First-principles data

[DFT (r2SCAN)] La2Au4Ga3Sb (P-4m2), Sn substituting for Sb, 1 in 4: unit-cell parameter a = 4.475 Å, cell parameter along the c axis = 10.93 Å, average nearest-neighbor distance at the 4-coordinate dopant site = 2.735 Å, volume change per atom = -0.171 %
[DFT (PBEsol)] Cu2CdGeSSe3 (Cm), (010) surface, 12.0 Å film: VBM depth below vacuum = 5.31 eV
[MS2] ZrTi6VN4 (zirconium titanium vanadium nitride) (Amm2), neutral titanium monovacancy (v(Ti)) (site 2 of 3), 24-atom cell: DOS within ~0.4 eV of EF = 0.574 states/eV per atom
[hybrid DFT (HSE06)] Zr3TaWC5 (Cm), neutral Zr vacancy (site 2 of 3), 30-atom cell, from the pure elements (remark: doubtful: it includes the strain energy of another functional's geometry): E_form = 9.61 eV
[DFT (r2SCAN)] Ni3N (nickel nitride) (P6_322), manganese incorporated on the nickel sublattice (Mn(Ni)), 1 in 18: unit-cell parameter a = 4.584 Å, cell parameter along the c axis = 4.261 Å, average nearest-neighbor distance at the 2-coordinate dopant site = 1.913 Å, volume change per atom = 1.111 %
[DFT (PBEsol)] BaLaNi2As2 (P-3m1), Sb substituting for As, 1 in 8: DOS within ~0.4 eV of EF = 0.669 states/eV per atom
[optPBE-vdW] Pt4CuGa intermetallic (C2/m), (100) surface plane, 5.5 Å film: DOS within ~0.2 eV of EF = 0.902 states/eV per atom
[hybrid DFT (HSE06)] beta-O2Pb (P4_2/mnm), rhodium incorporated on the lead sublattice (Rh(Pb)), 1 in 8 (remark: doubtful: it includes the strain energy of another functional's geometry): ΔE_sub = 0.52 eV
[hybrid DFT (HSE06)] Hg3ZnSe4 (I-42m), neutral Hg vacancy (site 2 of 2), 32-atom cell, from the pure elements (remark: doubtful: it includes the strain energy of another functional's geometry): E_form = 2.96 eV
[hybrid DFT (HSE06)] BaThSb2 (barium thorium antimonide) (R-3m), (11-20) surface plane, 4.6 Å film: theoretical electronic band gap = 1.55 eV
[DFT (r2SCAN)] Sc5IrIn4 intermetallic (P4/mmm): elastic modulus C33 = 122.5 GPa, elastic modulus C44 = 63.83 GPa, largest on-site spin moment = 0.476 μ_B, Voigt-Reuss-Hill Poisson ratio ν_VRH = 0.265, vL (polycrystal) = 4.577 km/s, transverse wave speed cT in a polycrystalline solid = 2.590 km/s
[hybrid DFT (HSE06)] SrMgAu2Ga2 intermetallic (P-3m1), (10-10) surface plane, 11.6 Å film (remark: doubtful: it includes the strain energy of another functional's geometry): specific surface energy = 1.10 J m⁻²